2×1 reconstruction of the clean Si(001) surface, reaction SiHCl3(g) → SiCl3* + H* (dissociative adsorption) at the two atoms of one dimer (bare Si and bare Si), 2.36 nm² cell
functional: transition-state theory on r2SCAN+rVV10
remark: this method missed its lab check on barriers
log rate (base 10, s⁻¹ per free site) with the gas at 1 Torr as the initial state, at 400 °C: 1.3
log rate (base 10, s⁻¹ per free site) with the gas at 1 Torr as the initial state, at 600 °C: 1.4
log rate (base 10, s⁻¹ per free site) with the gas at 1 Torr as the initial state, at 800 °C: 1.5
log rate (base 10, s⁻¹ per free site) with the gas at 1 Torr as the initial state, at 1000 °C: 1.5
log10 of the rate coefficient in s⁻¹ for crossing the barrier out of the adsorbed state at 400 °C: 9.7
log10 of the rate coefficient in s⁻¹ for crossing the barrier out of the adsorbed state at 600 °C: 10.3